DFT-r2SCAN gives rhombohedral Pd3Co2 (R-3m) a maximum local magnetic moment of 2.11 μB, a magnetization of 0.83 T, a magnitude of the spin polarization at the Fermi level of 66 % and an energy of the lowest non-ferromagnetic order relative to the ferromagnetic state of 7 meV per magnetic atom.
DFT-r2SCAN predicts that tetragonal CuLiGe(001) (P4/nmm) has a surface energy per unit area of 0.36 J m⁻².
DFT-r2SCAN predicts that cubic SnCaF6 (Fm-3m) has a mass per unit volume of 3.03 g/cm³, an E_hull (compound itself excluded from the hull) of -88 meV/atom and a cohesive energy (E_coh) of 4.65 eV/atom.
r2SCAN+rVV10 predicts that monoclinic ZnSiAsP (Cc) has a cell volume per atom of 20.0 Å3/atom.
DFT-r2SCAN predicts that rhombohedral Fe5Ge2 (R-3m) has a formation energy of -0.02 eV/atom.
r2SCAN+rVV10 predicts that tetragonal Ga2GeTe (I-42d) has a cell volume per atom of 26.1 Å3/atom.
DFT-HSE06 predicts that rhombohedral Ti3Mn2O8 (R-3m) has a computed E_g^dir of 2.97 eV, a mass per unit volume of 4.15 g/cm³ and an E_hull (compound itself excluded from the hull) of 105 meV/atom.
DFT-r2SCAN predicts that the (011) surface of Zr3NiO (Cmcm) (no spin) has a surface energy per unit area of 1.97 J m⁻².
DFT-HSE06 predicts that cubic CrCu6O8 (Fm-3m) has a formation energy of -0.85 eV/atom.
G0W0@HSE06 gives tetragonal ordered Mg0.25Cd0.25Zn0.5S (I-42m) a smallest direct quasiparticle gap from G0W0 on top of HSE06 of 3.92 eV and a smallest vertical gap relative to the band gap E_g, both from HSE06-based G₀W₀ of 0.00 eV.
DFT-r2SCAN predicts that orthorhombic Ta3HfSi2(131) (Fmm2) has a surface energy per unit area of 2.56 J m⁻².
DFT-r2SCAN predicts that C15 Pt2Na(111) has a surface energy per unit area of 1.27 J m⁻².